According to r2SCAN+rVV10, the 8-cation-layer brookite TiO2(010) slab in vacuum (indexed on a 9.2 × 5.4 × 5.1 Å cell, bare) (remark: not checked against measurements; these methods wrongly put other TiO2 phases below rutile) has an energy relative to the bulk rutile (P42/mnm) phase of 219.1 meV per cation and an energy of the crystal that it was cut from relative to the bulk rutile (P42/mnm) phase of -15.8 meV per cation. At the optB88-vdW//rev-vdW-DF2 level, the reaction Ru(tmm)(CO)3* → Ru(CH2C(CH)CH2)(CO)3* + H* on Ru(0001) precovered with 3.8 NH per nm² (1.59 nm² cell, tmm: trimethylenemethane) (remark: the same calculation in rev-vdW-DF2 missed its lab check on clean surfaces' barriers) shows an energy of the transition state relative to the gas-phase reactant of -2.21 eV and an energy of the transition state less that on the clean surface, both relative to the gas of 0.52 eV. According to r2SCAN+rVV10, O3/β-Si3N4(0001) with 6.0 NH2 and 6.0 NH per nm² (coverage 0.67 per nm², intact) (remark: the gap nearly closes, so it's sensitive to the cell and method; at best metastable, as a reacted form is lower in r2SCAN+rVV10) has a deformation energy of the surface of 0.06 eV, a deformation energy of the adsorbate of 0.07 eV, an interaction energy of the deformed adsorbate and surface of -0.75 eV, a nonlocal dispersion term of the adsorption energy of -0.12 eV, a zero-point energy change on adsorption of 0.01 eV and a highest harmonic wavenumber of the adsorbate of 1109 cm-1. According to RPBE//rev-vdW-DF2, the reaction Al(CH2CHCH2)(N(CH3)2)2* → Al(CH2CHCH2)(N(CH3)2)* + N(CH3)2* on Al/Ir-terminated IrAl(110) (remark: this method puts whole depositions too far uphill) has a reaction energy (each species adsorbed separately) of 0.25 eV. According to RPBE//r2SCAN+rVV10, the reaction Ga(CH3)2* + F* + Al(CH3)3(g) → Ga(CH3)3* + AlF(CH3)2(g) at a top Ga atom (originally bonded to 5 F) on fivefold-coordinated site on GaF3(01-12) (2.01 nm² cell) (remark: not checked against measurements; a state may be metastable) has a reaction energy of the ligand's uptake of -0.37 eV. At the ωB97M-V//ωB97X-D3(BJ) level, the gas-phase dissociative ionization e⁻ + AsMe2Ph → AsMePh⁺ + CH3 + 2 e⁻ (remark: not checked against measurements) shows a thermochemical threshold energy at 0 K of 9.86 eV. According to r2SCAN with semicore states, a Zn atom (bonded to 4 O at 1.91 to 2.05 Å) in low-density a-InGaZnO4 (ρ = 5.53 g/cm³) (defect-free, quenched sample 7) (remark: such values missed their lab check; a learned potential made the glass) has a quadrupole coupling C_Q of ⁶⁷Zn of 21.2 MHz. At the r2SCAN+rVV10 level, the reaction O-H* + TiCl4 → O-TiCl3* + HCl (first ligand exchange) on hydroxylated α-Al2O3(0001), with 15.3 bridging OH per nm² (1.37 nm² cell) (remark: this method missed its lab check on barriers) shows an activation barrier (from an intermediate) of 0.64 eV, a transition-state energy (relative to the separated reactants) of -0.79 eV, a reverse barrier (from an intermediate) of 0.68 eV and an overall barrier (largest rise from any state to a later one, desorption included) of 1.19 eV.